Relaxed structures from a DFT study of the aqueous cleavage of the Si-N bond of SiF3-N(CH3)SiH3 (a cluster model of SiCN) by water (helped by H3PO4); 3 further explicit waters

They can include metastable forms and fragments. Learned potentials proposed many of the starting structures.

The reactants' complex (1 C, 3 F, 17 H, 1 N, 8 O, 1 P and 2 Si atoms, singlet), relaxed in B3LYP-D4 in a continuum of water:
33
pbc="F F F"
C -1.238 -1.769 2.891
N -1.438 -0.696 1.877
Si -1.091 0.927 2.444
Si -1.889 -1.151 0.334
F -0.818 -1.973 -0.527
F -2.472 0.019 -0.568
F -3.087 -2.217 0.41
O 1.706 3.431 -1.979
O 2.249 -0.516 0.795
P 1.622 0.306 -0.377
O 2.601 1.532 -0.445
O 1.827 -0.579 -1.662
O 0.197 0.709 -0.199
O 1.492 -2.988 1.003
O 0.076 -0.19 -3.537
O -0.693 2.137 -2.295
H -0.196 -1.78 3.245
H -1.456 -2.761 2.471
H -1.905 -1.615 3.754
H -1.773 1.046 3.76
H -1.651 1.929 1.517
H 0.354 1.143 2.68
H 2.271 2.302 -1.026
H -1.579 2.524 -2.234
H 1.953 -1.485 0.875
H 1.612 4.278 -1.516
H 1.126 -0.459 -2.393
H 2.176 -3.6 0.686
H 0.753 -3.093 0.381
H -0.34 0.657 -3.244
H -0.639 -0.846 -3.516
H -0.533 1.652 -1.445
H 0.782 3.127 -2.16

The products' complex (1 C, 3 F, 17 H, 1 N, 8 O, 1 P and 2 Si atoms, singlet), relaxed in B3LYP-D4 in a continuum of water:
33
pbc="F F F"
C -2.623 -1.363 0.408
N -1.148 -1.272 0.189
Si -0.114 -2.492 1.087
Si 1.347 -0.952 -2.582
F 1.047 -0.511 -4.133
F 2.928 -0.354 -2.697
F -0.289 -1.549 -2.481
O 1.945 -2.479 -2.294
O 0.251 0.835 1.762
P -0.705 2.021 2.181
O 0.042 2.916 3.259
O -0.837 2.959 0.937
O -1.952 1.488 2.761
O -1.181 1.775 -1.289
O 2.466 1.47 0.479
O 0.939 0.13 -1.383
H -2.977 -2.345 0.07
H -3.114 -0.571 -0.171
H -2.84 -1.232 1.475
H 1.282 -2.098 0.84
H -0.458 -3.8 0.498
H -0.513 -2.382 2.501
H 1.265 -3.162 -2.202
H -0.99 2.493 0.025
H -0.81 -0.338 0.471
H 0.842 3.375 2.947
H -1.145 2.385 -2.041
H 1.109 1.096 1.303
H -0.404 1.163 -1.398
H 2.638 2.422 0.393
H 3.282 1.09 0.842
H -0.941 -1.333 -0.829
H 1.658 0.615 -0.93

An intermediate (1 C, 3 F, 17 H, 1 N, 8 O, 1 P and 2 Si atoms, singlet), relaxed in B3LYP-D4 in a continuum of water:
33
pbc="F F F"
C -1.215 -1.06 2.488
N -1.136 -0.132 1.313
Si -0.478 1.486 1.837
Si -0.351 -0.896 -0.313
F 0.551 -1.993 0.597
F 0.301 -1.501 -1.761
F -1.658 -1.931 -0.407
O -0.212 2.356 -2.394
O 3.305 0.723 0.476
P 2.309 0.684 -0.732
O 2.338 1.973 -1.47
O 2.779 -0.551 -1.618
O 0.909 0.324 -0.184
O 2.812 -1.303 2.034
O -1.334 0.334 -1.235
O -3.294 -0.421 -2.79
H -1.625 -2.024 2.166
H -1.868 -0.629 3.26
H -0.214 -1.216 2.905
H -1.401 1.916 2.915
H -0.54 2.447 0.725
H 0.868 1.283 2.395
H -0.576 3.182 -2.041
H -2.108 0.042 1.028
H 3.199 -0.066 1.111
H 0.734 2.339 -2.101
H 2.017 -1.089 -1.932
H 1.999 -1.647 1.607
H 3.459 -2.022 1.968
H -0.881 1.134 -1.678
H -2.081 0.006 -1.83
H -3.586 -1.331 -2.618
H -3.02 -0.422 -3.722

An intermediate (1 C, 3 F, 17 H, 1 N, 8 O, 1 P and 2 Si atoms, singlet), relaxed in B3LYP-D4 in a continuum of water:
33
pbc="F F F"
C -2.353 -1.082 -0.403
N -1.451 -0.864 0.747
Si -2.067 0.026 2.117
Si 0.161 -1.467 0.762
F 0.624 -2.877 1.458
F 0.004 -2.302 -0.72
F 0.413 -0.702 2.298
O -0.971 2.206 -1.223
O 3.283 0.904 1.008
P 2.097 0.808 0.006
O 1.028 1.841 0.524
O 2.563 1.092 -1.385
O 1.469 -0.612 0.099
O 2.788 0.013 3.363
O 0.615 1.098 -3.039
O 0.052 -1.363 -3.252
H -1.944 -0.649 -1.329
H -3.324 -0.602 -0.217
H -2.54 -2.152 -0.583
H -3.489 0.327 1.801
H -1.396 1.328 2.357
H -2.061 -0.743 3.387
H -1.24 3.128 -1.37
H -0.825 -1.524 -3.635
H 3.128 0.553 1.961
H 0.249 1.995 -0.085
H 1.458 1.102 -2.447
H 1.904 -0.367 3.172
H 3.348 -0.741 3.605
H -0.084 1.531 -2.462
H 0.346 0.099 -3.151
H 0.01 -1.725 -2.338
H -1.791 1.721 -1.03

An intermediate (1 C, 3 F, 17 H, 1 N, 8 O, 1 P and 2 Si atoms, singlet), relaxed in B3LYP-D4 in a continuum of water:
33
pbc="F F F"
C -1.784 -1.416 2.841
N -0.891 -0.733 1.877
Si -0.187 0.793 2.362
Si -0.634 -1.394 0.315
F 0.599 -2.415 -0.076
F -1.531 -0.905 -0.993
F -1.649 -2.708 0.504
O -0.163 3.043 -2.165
O 3.034 0.084 -0.09
P 1.72 0.418 -0.827
O 1.747 1.951 -0.986
O 1.764 -0.302 -2.204
O 0.479 0.001 -0.041
O 3.178 -2.175 1.059
O -0.406 -0.304 -3.548
O -2.338 1.85 -1.122
H -2.822 -1.461 2.478
H -1.788 -0.876 3.798
H -1.449 -2.445 3.043
H 1.295 0.789 2.439
H -0.687 1.041 3.74
H -0.617 1.948 1.534
H -0.994 2.612 -1.822
H -2.361 2.121 -0.19
H 3.106 -0.831 0.39
H 0.943 2.403 -1.504
H 0.905 -0.278 -2.774
H 3.192 -2.09 2.027
H 2.307 -2.561 0.849
H -0.636 0.588 -3.856
H -1.055 -0.506 -2.849
H -2.133 0.898 -1.092
H -0.142 2.86 -3.118

An intermediate (1 C, 3 F, 17 H, 1 N, 8 O, 1 P and 2 Si atoms, singlet), relaxed in B3LYP-D4 in a continuum of water:
33
pbc="F F F"
C -3.213 0.507 0.707
N -1.741 0.629 0.463
Si -1.164 2.36 0.465
Si -1.089 -0.4 -1.04
F -2.14 0.37 -2.005
F -0.517 -1.31 -2.329
F -1.592 -1.745 -0.288
O -0.106 -0.606 2.491
O 2.313 -1.339 -0.738
P 1.946 0.087 -0.936
O 0.388 0.297 -0.731
O 2.615 1.106 0.028
O 2.32 0.686 -2.329
O 1.094 -2.706 1.296
O 2.166 0.855 2.515
O 1.232 -0.515 -4.337
H -3.767 1.057 -0.064
H -3.505 -0.55 0.675
H -3.464 0.918 1.694
H -1.079 2.83 -0.93
H -2.19 3.125 1.204
H 0.131 2.42 1.161
H 1.324 0.33 2.596
H -0.497 -0.864 3.339
H -1.257 0.179 1.271
H 0.267 -1.44 2.097
H 2.446 0.976 1.042
H 0.471 -3.325 0.886
H 1.547 -2.261 0.539
H 1.948 0.199 -3.146
H 2.847 0.321 2.953
H 0.505 -0.948 -3.848
H 1.764 -1.241 -4.702

An intermediate (1 C, 3 F, 17 H, 1 N, 8 O, 1 P and 2 Si atoms, singlet), relaxed in B3LYP-D4 in a continuum of water:
33
pbc="F F F"
C -3.231 0.407 0.042
N -1.778 0.754 -0.087
Si -1.472 1.821 -1.528
Si -0.978 1.419 1.588
F -1.33 -0.029 2.244
F -2.159 2.537 1.638
F -0.34 1.965 3.034
O 1.116 -2.947 -2.309
O 1.321 -1.594 1.132
P 2.494 -1.006 0.265
O 3.051 -2.123 -0.688
O 1.841 0.029 -0.732
O 3.56 -0.459 1.139
O 0.408 1.686 0.733
O 2.748 2.122 1.912
O -0.722 -1.996 -0.442
H -3.389 -0.181 0.954
H -3.831 1.324 0.099
H -3.554 -0.183 -0.826
H -2.544 1.52 -2.502
H -0.153 1.487 -2.091
H -1.556 3.226 -1.089
H -0.226 -2.372 -1.205
H 1.095 -3.898 -2.507
H 0.479 -1.798 0.607
H 2.372 -2.487 -1.336
H 1.137 -2.507 -3.175
H 1.216 1.968 1.254
H 1.249 0.693 -0.272
H 2.722 2.198 2.879
H 3.128 1.23 1.734
H -1.383 -2.662 -0.198
H -1.293 -0.145 -0.267

An intermediate (1 C, 3 F, 17 H, 1 N, 8 O, 1 P and 2 Si atoms, singlet), relaxed in B3LYP-D4 in a continuum of water:
33
pbc="F F F"
C -2.847 0.482 0.102
N -1.442 0.096 0.434
Si -1.34 -0.542 2.127
Si -0.506 -0.973 -0.932
F -0.425 -2.251 0.217
F 0.392 -1.944 -2.029
F -1.952 -1.578 -1.52
O -0.356 2.9 0.836
O 2.836 -1.086 -1.743
P 2.483 -0.139 -0.517
O 0.983 -0.302 -0.235
O 2.898 1.27 -0.789
O 3.261 -0.697 0.728
O 1.998 -2.871 1.459
O 0.691 2.485 -1.513
O -0.542 0.387 -2.038
H -3.499 -0.398 0.145
H -3.208 1.237 0.815
H -2.883 0.904 -0.909
H 0.063 -0.789 2.496
H -2.2 -1.734 2.235
H -1.892 0.54 2.978
H 0.301 3.076 1.528
H 0.131 1.626 -1.798
H -0.914 0.982 0.454
H -1.033 3.588 0.941
H 0.291 2.762 -0.625
H 1.129 -2.731 1.025
H 2.355 -3.679 1.059
H 2.863 -1.572 1.056
H 2.04 -1.586 -2.05
H 1.612 2.125 -1.282
H -1.288 0.41 -2.653

An intermediate (1 C, 3 F, 17 H, 1 N, 8 O, 1 P and 2 Si atoms, singlet), relaxed in B3LYP-D4 in a continuum of water:
33
pbc="F F F"
C -2.677 -0.067 1.162
N -1.194 0.12 1.175
Si -0.644 0.769 2.781
Si -0.13 -1.4 0.495
F 0.519 -1.562 2.046
F 0.892 -2.639 -0.081
F -1.353 -2.489 0.848
O -0.219 3.011 -0.828
O 3.42 -0.089 -0.991
P 1.939 0.357 -1.034
O 2.007 1.895 -1.063
O 1.266 -0.201 -2.332
O 1.144 -0.149 0.162
O 3.596 -2.565 -0.407
O -0.779 -1.099 -1.12
O -1.915 1.291 -2
H -2.99 -0.443 0.182
H -3.179 0.892 1.356
H -2.966 -0.791 1.933
H -1.039 -0.192 3.826
H -1.405 2.029 2.959
H 0.797 1.063 2.752
H -0.879 2.427 -1.299
H -0.995 0.864 0.496
H 3.561 -1.089 -0.762
H 1.08 2.399 -0.984
H 0.379 -0.643 -2.075
H 2.652 -2.745 -0.201
H 4.077 -2.72 0.422
H -1.568 0.408 -1.732
H -1.306 -1.835 -1.462
H -1.824 1.315 -2.964
H -0.269 3.879 -1.259
